| formula | space group | case | functional | remark | surface formation energy [J/m²] |
|---|---|---|---|---|---|
| InHfSc₃SrCON | Cmcm | (010) slab | r²SCAN | - | 0.36 |
| Y₂PbO₅ | Pnma | (010) slab | r²SCAN | - | 0.96 |
| TaHf₃Mg₅La₇O₂₄ | P1 | (011) slab | r²SCAN | - | 1.35 |
| Pd₅Ni | P4/nmm | (103) slab | r²SCAN | - | 1.73 |
| AlPt₅Zr | P4/mmm | (001) slab | PBEsol | - | 2.04 |
| Nb4O5 | P42/nmc | (201) surface | r²SCAN | - | 1.51 |
| AlNi₂Si | Fm3̄m | (331) slab, spin-paired calculation | r²SCAN | - | 1.56 |
| Sn₆PtRu₂ | P3̄m1 | (011̄1) slab | r²SCAN | - | 0.79 |
| ordered K₀.₅Na₀.₅TaO₃ | Fm3̄m | (211) slab | r²SCAN | may be polar | 2.55 |
| Al₂Lu₂S₂F₇ | I4/mmm | (001) slab | r²SCAN | - | 0.76 |
| 1T-germanium(II) iodide | - | (011̄3) slab | r²SCAN+rVV10 | - | 0.19 |
| YLuS₃ | Pnma | (121) slab | r²SCAN+rVV10 | - | 0.88 |